Computed values

## Tl2HgNpBr6 (R3)
r2SCAN+U results
E_f: -1.19 eV atom⁻¹

## Am5S6 (C2/m)
r2SCAN+rVV10 results
E_f: -2.20 eV atom⁻¹

## EuMg2As2 (P-3m1)
DFT-r2SCAN results
E_f: -1.15 eV atom⁻¹

## Ca2AsP (P-6m2)
r2SCAN+rVV10 results
E_f: -1.27 eV atom⁻¹

## ZrNi4Pd (F-43m)
DFT-r2SCAN results
E_f: -0.42 eV atom⁻¹

## Ca2LaSnO (P4/mmm)
DFT-r2SCAN results
E_f: -1.69 eV atom⁻¹

## Mg4AgIn5 (P4/mmm)
DFT-r2SCAN results
E_f: -0.11 eV atom⁻¹

## Cs3K(SeO3)2 (P-3m1)
DFT-r2SCAN results
E_f: -1.60 eV atom⁻¹

## Y4AlGe3 (Pmm2)
DFT-r2SCAN results
E_f: -0.89 eV atom⁻¹

## La2ScPt3Sn4 (P-4m2)
DFT-r2SCAN results
E_f: -0.97 eV atom⁻¹

## Ti2Ga3Al4 (C2/m)
DFT-r2SCAN results
E_f: -0.31 eV atom⁻¹

## KAgF5 (C2/m)
DFT-r2SCAN results
E_f: -1.68 eV atom⁻¹

## CaAg2In2 (P4/nmm)
DFT-r2SCAN results
E_f: -0.28 eV atom⁻¹

## Mn5Cr3O16 (Cm)
r2SCAN+U results
E_f: -1.85 eV atom⁻¹

## K2Li2NpO4 (C2/m)
DFT-r2SCAN results
E_f: -2.39 eV atom⁻¹

## AgPuI4 (P2/m)
r2SCAN+rVV10 results
E_f: -1.01 eV atom⁻¹

## silicon dioxide (SiO2) (P212121)
DFT-r2SCAN results
E_f: -3.01 eV atom⁻¹
measured: SiO2 (α-quartz, P3121): formation enthalpy -217.5 kcal/mol, or -3.144 eV/atom (rotating-bomb calorimetry)

## V4CrMn3 (P4/mmm)
DFT-r2SCAN results
E_f: -0.17 eV atom⁻¹

## Nb2V3Si (P63/mmc)
DFT-r2SCAN results
E_f: -0.36 eV atom⁻¹

## ScMg2Zn9 (R-3m)
DFT-r2SCAN results
E_f: -0.21 eV atom⁻¹

## FrAmBr6 (R-3m)
r2SCAN+rVV10 results
E_f: -1.33 eV atom⁻¹

## Na2CoPdO4 (P2/m)
r2SCAN+U results
E_f: -1.27 eV atom⁻¹

## Pd2CuSn (Fm-3m)
DFT-r2SCAN results
E_f: -0.39 eV atom⁻¹

## Y2AgGa8 (P4/mmm)
DFT-r2SCAN results
E_f: -0.35 eV atom⁻¹